First-principles data

Cu₂TiTe₃ (C2/m), substitutional cobalt on the copper site, 4i Wyckoff site with reduced coordinates (0.05, 0, 0.15) | r2SCAN with HSE06 band edges | number of unpaired spins in charge state 0 2
ordered Ba₁.₅Sr₀.₅ZnWO₆ (R3m), substitutional fluorine on the oxygen site, 9b position, fractional coordinates 0.17, 0.83, 0.58 | r2SCAN with HSE06 band edges (remark: further charges may be stable) | number of unpaired spins in charge state +1 0.00 | number of unpaired spins in charge state 0 1
Te₂O₃F₂ (P-1), tellurium interstitial | r2SCAN+rVV10 with HSE06 band edges (remark: further charges may be stable) | number of unpaired spins in charge state +6 0.00 | number of unpaired spins in charge state +4 0.00 | number of unpaired spins in charge state +2 0.00 | number of unpaired spins in charge state 0 0.00 | number of unpaired spins in charge state -1 1 | number of unpaired spins in charge state -2 0.00
ordered Cd₀.₅Zn₀.₅Se (P-4m2), substitutional nitrogen on the selenium site | r2SCAN+rVV10 with HSE06 band edges (remark: further charges may be stable) | number of unpaired spins in charge state 0 1 | number of unpaired spins in charge state -1 0.00
SrAgAsO₄ (Cmcm), substitutional nitrogen on the oxygen site, site (0, 0.25, 0.56), multiplicity 8, Wyckoff letter f | r2SCAN with HSE06 band edges | number of unpaired spins in charge state +1 2 | number of unpaired spins in charge state 0 1 | number of unpaired spins in charge state -1 0.00
Li₄Ca(BO₃)₂ (Pnnm), substitutional silicon on the boron site | r2SCAN with HSE06 band edges | number of unpaired spins in charge state +1 0.00 | number of unpaired spins in charge state 0 1 | number of unpaired spins in charge state -1 0.00
ordered Mg₀.₈Cd₀.₂S (I-4m2), vacancy on the sulfur sublattice, 4f site at (0, 0.5, 0.05) | r2SCAN with HSE06 band edges | number of unpaired spins in charge state +2 0.00 | number of unpaired spins in charge state 0 0.00 | number of unpaired spins in charge state -1 1
Sn₂O₃ (R-3), substitutional carbon on the oxygen site | r2SCAN+rVV10 with HSE06 band edges | number of unpaired spins in charge state -1 1 | number of unpaired spins in charge state -2 0.00
Rb2(OH)Br (P21/m), S on Br's site | r2SCAN+rVV10 with HSE06 band edges | number of unpaired spins in charge state +1 2 | number of unpaired spins in charge state 0 1 | number of unpaired spins in charge state -1 0.00
monoclinic CaGa₂O₄, substitutional chlorine on the oxygen site, 4e Wyckoff site, (x, y, z) = (0.03, 0.53, 0.82) | r2SCAN with HSE06 band edges | number of unpaired spins in charge state +1 0.00 | number of unpaired spins in charge state 0 1 | number of unpaired spins in charge state -1 0.00
TmMoO₄F (C2/m), substitutional sulfur on the fluorine site | r2SCAN with HSE06 band edges (remark: further charges may be stable) | number of unpaired spins in charge state +3 0.00 | number of unpaired spins in charge state +2 1 | number of unpaired spins in charge state +1 0.00 | number of unpaired spins in charge state -1 0.00
YSc₅N₆ (C2/m), substitutional carbon on the nitrogen site, 4i Wyckoff site with reduced coordinates (0.26, 0, 0.74) | r2SCAN with HSE06 band edges | number of unpaired spins in charge state 0 1 | number of unpaired spins in charge state -1 0.00
2H-MoSe₂, substitutional bromine on the selenium site | r2SCAN+rVV10 with HSE06 band edges (remark: The perfect crystal gains by a distortion that a defect or a carrier set off in another calculation, so it is probably unstable at 0 K, and these numbers are for the undistorted form) | number of unpaired spins in charge state +1 0.00 | number of unpaired spins in charge state 0 1 | number of unpaired spins in charge state -1 2
Mg2GeS4 (Pnma), S on Ge's site | r2SCAN with HSE06 band edges | number of unpaired spins in charge state +2 0.00 | number of unpaired spins in charge state 0 0.00 | number of unpaired spins in charge state -1 1 | number of unpaired spins in charge state -2 0.00
ordered Ba₀.₂₅Sr₀.₇₅O (Cmmm), substitutional nitrogen on the oxygen site, 4i Wyckoff site with reduced coordinates (0, 0.26, 0) | r2SCAN with HSE06 band edges | number of unpaired spins in charge state +1 2 | number of unpaired spins in charge state 0 1 | number of unpaired spins in charge state -1 0.00
CrVO4-type InPO4 (Cmcm), F on O's site, site 8f at 0 0.25 0.06 | r2SCAN with HSE06 band edges (remark: further charges may be stable) | number of unpaired spins in charge state +1 0.00 | number of unpaired spins in charge state 0 1
AgMoO2(PO4) (P21/c), S on O's site, site 4e at 0.04 0.16 0.76 | r2SCAN with HSE06 band edges | number of unpaired spins in charge state +4 0.00 | number of unpaired spins in charge state +3 1 | number of unpaired spins in charge state +2 0.00 | number of unpaired spins in charge state +1 1 | number of unpaired spins in charge state 0 0.00
MgGa₂SnAs₄ (I-42m), vacancy on the gallium sublattice | r2SCAN+rVV10 with HSE06 band edges (remark: further charges may be stable) | number of unpaired spins in charge state +1 0.00 | number of unpaired spins in charge state -1 0.00 | number of unpaired spins in charge state -2 1 | number of unpaired spins in charge state -3 0.00
KNaLaNbO₅ (P4/nmm), substitutional magnesium on the lanthanum site | r2SCAN with HSE06 band edges (remark: further charges may be stable) | number of unpaired spins in charge state +1 0.00 | number of unpaired spins in charge state 0 1 | number of unpaired spins in charge state -1 0.00
chalcopyrite AgInS₂, sulfur on the indium site | r2SCAN with HSE06 band edges | number of unpaired spins in charge state +1 0.00 | number of unpaired spins in charge state 0 1 | number of unpaired spins in charge state -1 0.00
Ba2LaSbO6 (R-3), N on O's site | r2SCAN with HSE06 band edges | number of unpaired spins in charge state +3 0.00 | number of unpaired spins in charge state +2 1 | number of unpaired spins in charge state 0 1 | number of unpaired spins in charge state -1 0.00
3R-MoS₂, substitutional chlorine on the sulfur site, Wyckoff site 3a, x = 0, y = 0, z = 0.42 | r2SCAN+rVV10 with HSE06 band edges | number of unpaired spins in charge state +1 0.00 | number of unpaired spins in charge state 0 1
InGa₂N₃ (Cmc2₁), gallium interstitial | r2SCAN with HSE06 band edges | number of unpaired spins in charge state +3 0.00 | number of unpaired spins in charge state +2 1 | number of unpaired spins in charge state +1 0.00
RbPt₂S₃ (R-3m), substitutional oxygen on the sulfur site | r2SCAN with HSE06 band edges | number of unpaired spins in charge state 0 0.00 | number of unpaired spins in charge state -1 1
ordered Sc₀.₂₅Al₀.₇₅N (Cm), vacancy on the aluminum sublattice, Wyckoff site 2a, x = 0.24, y = 0, z = 0.9 | r2SCAN with HSE06 band edges | number of unpaired spins in charge state -3 0.00
wolframite-type GaTaO₄, oxygen interstitial | r2SCAN with HSE06 band edges | number of unpaired spins in charge state +2 0.00 | number of unpaired spins in charge state +1 1 | number of unpaired spins in charge state 0 0.00 | number of unpaired spins in charge state -2 0.00
Sr₂BiScO₆ (P2₁/c), vacancy on the scandium sublattice | r2SCAN with HSE06 band edges | number of unpaired spins in charge state +3 0.00 | number of unpaired spins in charge state +2 1 | number of unpaired spins in charge state +1 0.00 | number of unpaired spins in charge state 0 1 | number of unpaired spins in charge state -1 0.00 | number of unpaired spins in charge state -3 0.00
BaMgAsF (P4/nmm), vacancy on the magnesium sublattice | r2SCAN with HSE06 band edges (remark: further charges may be stable) | number of unpaired spins in charge state +2 0.00 | number of unpaired spins in charge state -1 1 | number of unpaired spins in charge state -2 0.00
Li₅TaO₅ (C2/m), substitutional fluorine on the oxygen site, 4i Wyckoff site with reduced coordinates (0.16, 0, 0.82) | r2SCAN with HSE06 band edges (remark: further charges may be stable) | number of unpaired spins in charge state +1 0.00 | number of unpaired spins in charge state 0 1
Ba₂InTaO₆ (Fm-3m), substitutional fluorine on the oxygen site | r2SCAN with HSE06 band edges (remark: further charges may be stable) | number of unpaired spins in charge state +1 0.00 | number of unpaired spins in charge state 0 1
Li₂MgBr₄ (Cmmm), substitutional manganese on the magnesium site | r2SCAN with HSE06 band edges (remark: Its formation energy is below zero at every Fermi level, so either the crystal takes up this defect in bulk, or a competing phase that would limit it isn't listed) | number of unpaired spins in charge state +2 3 | number of unpaired spins in charge state +1 4 | number of unpaired spins in charge state 0 5 | number of unpaired spins in charge state -1 4
BaMoO₃(SeO₃) (P2₁/c), substitutional nitrogen on the oxygen site, 4e Wyckoff site, (x, y, z) = (0.06, 0.02, 0.23) | r2SCAN with HSE06 band edges (remark: further charges may be stable) | number of unpaired spins in charge state +3 0.00 | number of unpaired spins in charge state +1 0.00 | number of unpaired spins in charge state 0 1 | number of unpaired spins in charge state -1 0.00